Simulation summary

Task: estimate the r2SCAN meta-GGA result for an O atom (bonded to 1 In, 1 Ga and 2 Zn; 2.99 Å from the defect) at interstitial H (charge -1; as H on metal; nearest metals Ga at 1.6 Å, Zn at 2.0 Å, Ga at 2.6 Å, Zn at 3.1 Å and In at 3.2 Å) in amorphous InGaZnO4 of low density (5.53 g/cm³) (remark: such values missed their lab check; a learned potential made the glass; usually not the lowest form at this charge; the sign means little, as η is near 1).
Answer: ¹⁷O quadrupole coupling constant (C_Q) 3.34 MHz and EFG asymmetry parameter η 0.94